Calculations on [TiO(H<sub>2</sub>O)<sub>5</sub>]²⁺(aq) + C<sub>9</sub>H<sub>7</sub>NO(aq) ⇌ [TiO(C<sub>9</sub>H<sub>7</sub>NO)(H<sub>2</sub>O)<sub>4</sub>]²⁺(aq) + H<sub>2</sub>O (ligand, in any protonation state: 8-hydroxyquinolinate) with PBE0-D3(BJ)/SMD//B3LYP-D4 with no outer waters (remark: not checked against measurements, and ωB97M-V/SMD's mean absolute error on binding constants is 9.3 log units) yield a log K value for the reaction at 25 °C of 5.5.
With r2SCAN, we obtain for Al on Zr's site next to La on Zr's site in HfZrO4 (Pc) (polar orthorhombic phase, Hf and Zr in alternate (001) planes, charge -2, atom: O with 2 Hf at 2.02 to 2.18 Å and 1 Zr at 2.05 Å, 2.9 Å from the defect) a QTAIM atomic charge of O in the ground state of -1.29 e and an O Bader charge variation ΔQ with respect to the perfect lattice of 0.05 e.
With r2SCAN, we obtain for B on Ga's site next to interstitial N in wurtzite GaN (P63mc) (charge +1, Cs symmetry, local vibrational mode: the 7th highest of 8, shared by the defect's B and N, in a phonon gap) a fraction of the mode's kinetic energy localized on the defect's N atom of 0.44, a fraction of the mode's kinetic energy localized on the defect's B atom of 0.13, a normalized kinetic energy distribution (KED) weight in the mode for a neighboring N atom 1.65 Å away from the defect's B of 0.11, a normalized kinetic energy distribution (KED) weight in the mode for a neighboring N atom 1.60 Å away from the defect's B of 0.04, a normalized kinetic energy distribution (KED) weight in the mode for a neighboring N atom 1.61 Å away from the defect's B of 0.04 and a fractional contribution to the kinetic energy of the mode from one nitrogen atom located 1.27 Å from the defect nitrogen of 0.03.
Calculations on the reaction [TeO(C<sub>2</sub>H<sub>3</sub>O<sub>2</sub>)(OH)<sub>4</sub>]⁻(aq) ⇌ [TeO<sub>2</sub>(C<sub>2</sub>H<sub>3</sub>O<sub>2</sub>)(OH)<sub>3</sub>]²⁻(aq) + H⁺(aq) (ligand, in any protonation state: acetate) with ωB97M-V/C-PCM//B3LYP-D4 with no outer waters and a literature proton hydration energy (remark: the same calculation in ωB97M-V/SMD missed its lab check) yield a dissociation constant (pKa, 25 °C) of 17.1.
With r2SCAN on HSE06 geometries, we obtain for Al on Hf's site next to interstitial Cu in monoclinic HfO2 (P21/c) (charge +1, spin 1/2, about C1 symmetry, nucleus: O with 1 Al at 1.92 Å, 1 Cu at 1.95 Å and 2 Hf at 2.17 to 2.22 Å, 1.95 Å from the atom with the most spin) a quadrupolar coupling constant χ of oxygen-17 of 3.49 MHz and a local spin population from Voronoi analysis of 0.098 electrons.
Calculations on a Zn atom (bonded to 4 O; 3.82 Å from the defect) at interstitial H (charge -1; as a hydroxyl; nearest metals Zn at 2.2 Å, Zn at 2.3 Å, Zn at 2.4 Å, Zn at 2.4 Å and Zn at 2.5 Å) in In-Zn-O in the amorphous phase (In:Zn at. ratio 1:5) with r2SCAN (remark: not checked against measurements; a learned potential made the glass; metals trap two of the electrons, and in HSE06 such forms are almost never as stable as charge +1; includes a lasting rearrangement of the glass; without the cell's charged background, about 0.2 eV higher per unit of positive charge; with the core hole its sign may differ) yield a ΔE<sub>B</sub>(Zn 1s, initial state) with respect to the pristine-film Zn average of -0.06 eV and a Zn 1s binding energy shift in the initial-state approximation, relative to the same atom without the defect of -0.18 eV.
With HISS, we obtain for oxygen-vacancy–nitrogen complex near the interface of an amorphous Hf<sub>0.5</sub>Zr<sub>0.5</sub>O<sub>2</sub> film on amorphous SiO<sub>2</sub> (distance from interface 1 into the amorphous Hf<sub>0.5</sub>Zr<sub>0.5</sub>O<sub>2</sub>: 1.2 Å) (remark: one site in one model; the passivant doesn't stay bonded at the defect; the defect moves or rebonds away from this site; includes a wider rearrangement of the stack; an unsure charge correction; the same calculation in HSE06 missed its lab check) a Fermi level above the amorphous Hf<sub>0.5</sub>Zr<sub>0.5</sub>O<sub>2</sub> VBM at which charge states +5 and +4 have equal formation energy of 1.96 eV.
With optB86b-vdW on r2SCAN geometries, we obtain for antimony diffusing by the vacancy mechanism in Al<sub>3</sub>Ni<sub>2</sub> (P-3m1) (replacing aluminum, with an aluminum-site vacancy as its partner) (remark: the same calculation in r2SCAN missed its lab check; an upper bound) an activation energy for diffusion with a frozen-in vacancy concentration of 0.48 eV.
With PBEsol, we obtain for the band of the rock of CH3 bonded to Si (mixed with the motion of the slab's own bonds; the 3rd highest in wavenumber of 3 such; one mode per cell) at the reacting site after the step O-H* + SiMe3Cl → O-SiMe3* + HCl on SiO<sub>2</sub> (amorphous, surface OH: 4.1 nm⁻²) (lateral cell size 1.5 nm²) (remark: not checked against measurements; one small patch, and a learned potential made the glass; the product may have lower forms; less sure, as it couples to atoms that were held) an infrared intensity per cell for polarization perpendicular to the surface of 16 km/mol.
With r2SCAN+rVV10, we obtain for CaTiO<sub>3</sub> (perovskite, 8 f.u. cell, 4 Na in place of Ca, 4 Nb in place of Ti) (single SQS, zero stress, space group P1, pseudocubic axes with a ≤ b ≤ c) (remark: not checked against measurements; the perovskite cell's tilts and polarity may come from its cation order) a mean angle subtended at a shared anion by adjacent octahedral cations of 154.3 deg and a maximum deviation of the cell angles from 90° of 1.0 deg.
With LAK on r2SCAN geometries, we obtain for an O atom (bonded to 4 In; to 3 In without the defect; 3.51 Å from the defect) at interstitial H (charge -1; as a hydroxyl; nearest metals Zn at 2.5 Å, In at 2.5 Å, In at 2.7 Å, In at 2.8 Å and In at 3.0 Å) in amorphous mixed oxide of indium, gallium and zinc in the atomic proportions 4:1:1 (remark: such values missed their lab check; a learned potential made the glass; metals trap two of the electrons, and in HSE06 such forms are almost never as stable as charge +1; includes a lasting rearrangement of the glass) a ¹⁷O C_Q of 3.10 MHz.
Calculations on an ordered monolayer of the phosphonic acid C12H27O3P (R-PO(OH)2 → RPO3H* + ½ H2, R = dodecyl) on bare ZrN(100) surface (3.18 molecules/nm², 1 per cell) with BEEF-vdW on rev-vdW-DF2 geometries (remark: not checked against measurements) yield a ΔE<sub>rxn</sub> per molecule (vs uncoated surface + gas, negative if favourable) of -4.36 eV and a surface work function prior to functionalisation of 2.71 eV.